First-principles data

hydroxylated α-cristobalite SiO2(101) (single silanols, 4.9 OH/nm²), band of the bend of OH bonded to Si (mixed with the Si-O stretch of OH bonded to Si; motion of the slab's own bonds; 3 modes per cell) at the reacting site after the step O-SiMe3* + AlMe3 → O-AlMe2* + SiMe4 (earlier: SiMe3(NMe2) binds at O-H and loses NMe2 as HNMe2), 1.6 nm² supercell by PBEsol (remark: not checked against measurements; the product may have lower forms; rough, from few k-points) => infrared intensity per cell, sum of the two in-plane polarizations 410 km/mol